First-principles data

When In6N2PAs3 in P1, #1 is calculated with vdW-DF-cx, the computed energy gap between occupied and unoccupied states is 0.000 eV. When a neutral Se vacancy (site 1 of 4) in a sheet of Pt3Se4Te2 (27-atom cell) is calculated with vdW-DF2, the computed energy gap between occupied and unoccupied states is 0.077 eV. We ran LDA on a neutral As-on-Ga antisite (site 1 of 8) in Ga4PAs3 in Cm (32-atom cell) and found that its computed energy gap between occupied and unoccupied states is 0.000 eV. When BaAg2GeSe4 in I222, #23 is calculated with rev-vdW-DF2, the computed energy gap between occupied and unoccupied states is 0.107 eV. When CaV2O5 in Pmmn, #59 is calculated with GW (G0W0@r2SCAN), the computed energy gap between occupied and unoccupied states is 2.690 eV. When a neutral antimony antisite on the tellurium site (Sb_Te) (next to 3 Ge and 3 Sb) in InSbGeTe4 in R3m, #160 (28-atom cell) is calculated with vdW-DF3-opt2, the computed energy gap between occupied and unoccupied states is 0.000 eV. We ran TM on a neutral vacancy on the nitrogen sublattice (V_N) (site 3 of 5) in In6N5As in P3m1, #156 (36-atom cell) and found that its computed energy gap between occupied and unoccupied states is 0.000 eV. We ran HSE on cesium at the potassium position (Cs_K) in FrK2As in Fm-3m, #225 (1 in 16) and found that its computed energy gap between occupied and unoccupied states is 1.030 eV. When Fe substituting for Zn in Zn2InPN4 in Pmn21 (1 in 8) is calculated with GGA-PBEsol, the computed energy gap between occupied and unoccupied states is 0.000 eV. When a neutral vacancy on the indium sublattice (V_In) (site 2 of 3) in In3Ga4AsSb6 in P1, #1 (28-atom cell) is calculated with LDA, the computed energy gap between occupied and unoccupied states is 0.000 eV. When NaTl2MnCl6 in I4/m, #87 is calculated with DD-r2SCANH, the computed energy gap between occupied and unoccupied states is 2.419 eV and the largest local magnetic moment (spin contribution) is 3.869 μB. We ran GGA-PBEsol on vanadium at the niobium position in Ta5Nb2N7 in P-6m2, #187 (25% V) and found that its computed energy gap between occupied and unoccupied states is 0.000 eV. When a neutral vacancy on the indium sublattice (V_In) (next to 3 As and 1 P) in In2Ga3P4As in Cm, #8 (30-atom cell) is calculated with PBEsol+D3(BJ), the computed energy gap between occupied and unoccupied states is 0.000 eV. When a neutral In vacancy (site 7 of 7) in In7AlAs5Sb3 in Pm (32-atom cell) is calculated with HSE, the computed energy gap between occupied and unoccupied states is 0.000 eV. We ran HSE on Hg7STe6 in I-4m2, #119 and found that its computed energy gap between occupied and unoccupied states is 0.000 eV. We ran HISS on tungsten at the vanadium position (W_V) in Bi4V2O11 in P-1, #2 (1 in 4) and found that its computed energy gap between occupied and unoccupied states is 3.099 eV and its net spin magnetic moment per cell is 1 μB.